Computed values

crystal  system  method  remark  result
the reaction NH3* + I* → NH2* + HI* on Mo(321) precovered with 6.3 I per nm²  1.11 nm² cell  harmonic transition-state theory on RPBE//rev-vdW-DF2  -  log10 of the forward reaction rate per site in s⁻¹ at unit coverages and 200 °C -5.2; log10 of the forward reaction rate per site in s⁻¹ at unit coverages and 300 °C -2.2; log10 of the forward reaction rate per site in s⁻¹ at unit coverages and 400 °C 0.0
the reaction Mo(C6H6)2* → Mo(cyclo[CCHCHCHCHCH])(C6H6)* + H* on Mo/N-terminated β-Mo2N(001)  -  harmonic transition-state theory on rev-vdW-DF2  this method missed its lab check on barriers; an adsorbed state has a lower form, perhaps behind a barrier  lg(k_fwd/s⁻¹) at 200 °C 11.1; lg(k_fwd/s⁻¹) at 300 °C 11.5; lg(k_fwd/s⁻¹) at 400 °C 11.8
CH2OH(ads) → HCHO(ads) + H(ads) on Al-terminated Ni2Al3(10-11)  -  harmonic transition-state theory on optB88-vdW//rev-vdW-DF2  the same calculation in rev-vdW-DF2 missed its lab check on barriers  lg(k_fwd/s⁻¹) at 200 °C 8.8; lg(k_fwd/s⁻¹) at 300 °C 9.5; lg(k_fwd/s⁻¹) at 400 °C 10.0; base-10 logarithm of the per-site reverse rate constant in s⁻¹ at 300 °C and unit coverages 0.1
RhCl3* → RhCl2* + Cl* on Rh(111) precovered with 7.9 NH/nm²  in-plane cell area 1.01 nm²  harmonic transition-state theory on optB88-vdW//rev-vdW-DF2  the same calculation in rev-vdW-DF2 missed its lab check on clean surfaces' barriers; the layer rearranges into a higher form than its reference, and a lower one may exist; may be too fast, as any rise to the separated fragments isn't counted  lg(k_fwd/s⁻¹) at 200 °C 9.3; lg(k_fwd/s⁻¹) at 300 °C 10.0; lg(k_fwd/s⁻¹) at 400 °C 10.4; log10 γ (reaction probability per gas-phase collision with the surface, no blocking by the layer, 300 °C) 0.0
N2H4* → NH2NH* + H* on Ir(111) precovered with 1.9 hfac nm⁻²  1.61 nm² cell, hfac: hexafluoroacetylacetonate  harmonic transition-state theory on optB88-vdW//rev-vdW-DF2  the same calculation in rev-vdW-DF2 missed its lab check on clean surfaces' barriers; the barrier may be too high, as the path starts above the reactants' lowest state  lg(k_fwd/s⁻¹) at 200 °C 2.7; lg(k_fwd/s⁻¹) at 300 °C 4.6; lg(k_fwd/s⁻¹) at 400 °C 5.9; base-10 logarithm of the per-site reverse rate constant in s⁻¹ at 300 °C and unit coverages 4.2
reaction RuCp(CO)2* → Ru(CO)2* + (Cp)* on Ru(10-11)  -  harmonic transition-state theory on rev-vdW-DF2  this method missed its lab check on barriers; a much lower path may exist; DFT didn't follow the whole path  lg(k_fwd/s⁻¹) at 200 °C -1.7; lg(k_fwd/s⁻¹) at 300 °C 0.9; lg(k_fwd/s⁻¹) at 400 °C 2.7; base-10 logarithm of the per-site reverse rate constant in s⁻¹ at 300 °C and unit coverages -4.4
the reaction acac* → CH3C(O)CHC(CH2)O* + H* on Al/Cu-terminated θ-CuAl2(101)  acac: acetylacetonate  harmonic transition-state theory on RPBE//rev-vdW-DF2  -  lg(k_fwd/s⁻¹) at 200 °C 0.1; lg(k_fwd/s⁻¹) at 300 °C 2.1; lg(k_fwd/s⁻¹) at 400 °C 3.6; base-10 logarithm of the per-site reverse rate constant in s⁻¹ at 300 °C and unit coverages 7.4
the reaction MoO(OH)Br2* → MoO2Br2* + H* on Si-terminated Mo5Si3(110)  -  harmonic transition-state theory on RPBE//rev-vdW-DF2  the barrier may be too low, as DFT didn't follow the whole path  lg(k_fwd/s⁻¹) at 200 °C 0.2; lg(k_fwd/s⁻¹) at 300 °C 2.4; lg(k_fwd/s⁻¹) at 400 °C 4.0; base-10 logarithm of the per-site reverse rate constant in s⁻¹ at 300 °C and unit coverages 5.4
reaction Hf(CpH)(NH2)Cl* → Hf(NH2)Cl* + CpH* on Hf/N-terminated HfN(100)  -  harmonic transition-state theory on rev-vdW-DF2  this method missed its lab check on barriers; the barrier may be too low, as DFT didn't follow the whole path  lg(k_fwd/s⁻¹) at 200 °C -3.4; lg(k_fwd/s⁻¹) at 300 °C -0.4; lg(k_fwd/s⁻¹) at 400 °C 1.7; base-10 logarithm of the per-site reverse rate constant in s⁻¹ at 300 °C and unit coverages 4.1
the reaction Ni(CO)4* → Ni(CO)3* + CO* on Al/Ni-terminated NiAl(110) precovered with 2.1 CH3CH(CH2)CH3 per nm²  0.94 nm² cell  harmonic transition-state theory on optB88-vdW//rev-vdW-DF2  the same calculation in rev-vdW-DF2 missed its lab check on clean surfaces' barriers; an adsorbed state may be short-lived; no saddle, as the path falls straight to the products; may be too fast, as any rise to the separated fragments isn't counted  lg(k_fwd/s⁻¹) at 200 °C 12.3; lg(k_fwd/s⁻¹) at 300 °C 12.4; lg(k_fwd/s⁻¹) at 400 °C 12.5
cyclo[CH(SiH)CHCHCHCH]* → cyclo[CH(Si)CHCHCHCH]* + H* on the Mo/Si-terminated tetragonal MoSi2(110) surface  -  harmonic transition-state theory on r2SCAN+rVV10//rev-vdW-DF2  the same calculation in rev-vdW-DF2 missed its lab check on barriers  lg(k_fwd/s⁻¹) at 200 °C 7.3; lg(k_fwd/s⁻¹) at 300 °C 8.5; lg(k_fwd/s⁻¹) at 400 °C 9.4; base-10 logarithm of the per-site reverse rate constant in s⁻¹ at 300 °C and unit coverages 10.0
reaction Pt(CH3)3(Cp)* → Pt(CH3)2(Cp)* + CH3* on Si-terminated PtSi(011) (axes b < a < c) precovered with 15.8 Si per nm²  in-plane cell area 1.58 nm²  harmonic transition-state theory on rev-vdW-DF2  this method missed its lab check on clean surfaces' barriers; the surface itself rearranges; the search may have missed a lower arrangement of the layer; may be too fast, as any rise to the separated fragments isn't counted  lg(k_fwd/s⁻¹) at 200 °C 4.7; lg(k_fwd/s⁻¹) at 300 °C 6.2; lg(k_fwd/s⁻¹) at 400 °C 7.2; log10 of the reactive sticking coefficient at 300 °C -6.7
reaction SiCl4* → SiCl3* + Cl* on Si-terminated CoSi2(111) precovered with 2.7 Me-amd per nm²  1.49 nm² cell, Me-amd: N,N'-dimethylacetamidinate  harmonic transition-state theory on r2SCAN+rVV10//rev-vdW-DF2  the same calculation in rev-vdW-DF2 missed its lab check on clean surfaces' barriers; the layer has a lower arrangement that the search missed; the barrier may be too low, as DFT didn't follow the whole path; may be too fast, as any rise to the separated fragments isn't counted  lg(k_fwd/s⁻¹) at 200 °C 5.3; lg(k_fwd/s⁻¹) at 300 °C 6.8; lg(k_fwd/s⁻¹) at 400 °C 7.8; log10 γ (reaction probability per gas-phase collision with the surface, no blocking by the layer, 300 °C) -4.0
surface reaction Al(CH3)2Cl2* + RuCl(CO)3* ⟶ Ru(CH3)Cl(CO)3* + Al(CH3)Cl2* on the Al/Ru-terminated RuAl(110) slab  -  harmonic transition-state theory on rev-vdW-DF2  this method missed its lab check on barriers; a bond is so stretched that an adsorbate may be little more than its pieces; the barrier may be far too high, as the path may not begin at the reactant's lowest pose; the path may not begin at the reactant's pose  log10 of the forward reaction rate per site in s⁻¹ at unit coverages and 200 °C -11.6; log10 of the forward reaction rate per site in s⁻¹ at unit coverages and 300 °C -7.1; log10 of the forward reaction rate per site in s⁻¹ at unit coverages and 400 °C -4.0
cleavage of CH3CH* into CH2CH* and H* on Al/Cu-terminated η2-CuAl(001) (setting with b shortest and a longest)  -  harmonic transition-state theory on r2SCAN+rVV10//rev-vdW-DF2  the same calculation in rev-vdW-DF2 missed its lab check on barriers  lg(k_fwd/s⁻¹) at 200 °C 1.6; lg(k_fwd/s⁻¹) at 300 °C 3.6; lg(k_fwd/s⁻¹) at 400 °C 5.0; base-10 logarithm of the per-site reverse rate constant in s⁻¹ at 300 °C and unit coverages 7.7
splitting of surface-bound SiH3F into surface-bound SiH2F and one hydrogen adatom on the nickel/silicon-terminated (010) face of NiSi (b the shortest axis, c the longest)  -  harmonic transition-state theory on optB88-vdW//rev-vdW-DF2  the same calculation in rev-vdW-DF2 missed its lab check on barriers; the barrier may be too low, as DFT didn't follow the whole path  lg(k_fwd/s⁻¹) at 200 °C 12.0; lg(k_fwd/s⁻¹) at 300 °C 12.2; lg(k_fwd/s⁻¹) at 400 °C 12.4; log10 of the reactive sticking coefficient at 300 °C 0.0